Calculated properties

clean (110) surface of tungsten, H2O adsorbed on a full inhibitor layer of hexafluoroacetylacetone (enol) (bound by Hhfac → C5HO2F6* + ½ H2; 2.0 per nm²), 1.48 nm² supercell by r2SCAN+rVV10 -> closest approach of the molecule's O to any surface W atom 2.24 Å, closest approach of the molecule's H to any surface F atom 1.98 Å, closest approach of the molecule's H to any surface O atom 2.00 Å, total Bader charge of the adsorbed molecule 0.06 e